Simulation summary

DFT-r2SCAN run on Co2FeGe (P4/mmm) finished: R(450 nm) = 55 %, R(550 nm) = 61 %, R(633 nm) = 56 %, R(650 nm) = 55 %
r2SCAN+rVV10 shifted to the HSE06 gap run on Sr3Al2Bi4 (C2/c) finished: refractive index (589 nm, 19° from c) = 4.12, principal refractive index at 589 nm (18° from a) = 4.58, n (E ∥ b, λ = 589 nm) = 4.90
r2SCAN+U+rVV10 run on RbSnVBr6 (P312) finished: magnetization M = 0.00 μB per atom
DFT-r2SCAN run on ScHfIrAu (P4mm) finished: Re εr at 633 nm wavelength = -5.1, imaginary permittivity ε″ at 633 nm = 9.7
r2SCAN+U run on Ac2BaMn2O7 (I4/mmm) finished: total DOS at the Fermi energy calculated with SOC = 0.08 per eV per atom
r2SCAN+U shifted to the HSE06 gap run on BiK3Ni2O6 (C2/m) finished: RI (λ = 589 nm, ⊥ ab plane) = 1.94, principal refractive index at 589 nm (27° from a) = 2.10, n (λ = 589 nm, E at 27° to b) = 2.11
DFT-r2SCAN run on alpha-Cu3V2O8 (P-1) finished: elastic constant C44 = 38.5 GPa, elastic constant C55 = 39.8 GPa, elastic constant C66 = 59.7 GPa, elastic constant C14 = 0.0 GPa, elastic constant C15 = 40.9 GPa, elastic constant C16 = -23.3 GPa
r2SCAN+rVV10 run on C9H4Ag2N2O3 (C2/c) finished: cell volume per atom = 12.6 Å³/atom
DFT-r2SCAN run on N7OTi8 (Fm-3m) finished: R(450 nm) = 49 %, R(550 nm) = 72 %, R(633 nm) = 79 %, R(650 nm) = 80 %
r2SCAN+rVV10 run on K2TbTmS4 (P2/m) finished: energy separation between the two highest valence bands = 0.00 eV
DFT-r2SCAN run on LaY2Ag4Sn4 (Immm) finished: lanthanum 5d density of states at the Fermi energy per eV per lanthanum atom = 0.41, lanthanum 4f density of states at the Fermi energy per eV per lanthanum atom = 0.044, yttrium 4d density of states at the Fermi energy per eV per yttrium atom = 0.42, silver 4d density of states at the Fermi energy per eV per silver atom = 0.043, tin 5s density of states at the Fermi energy per eV per tin atom = 0.012, tin 5p density of states at the Fermi energy per eV per tin atom = 0.19
r2SCAN+rVV10 run on GaRbTe (Cmcm) finished: cell volume per atom = 34.1 Å³/atom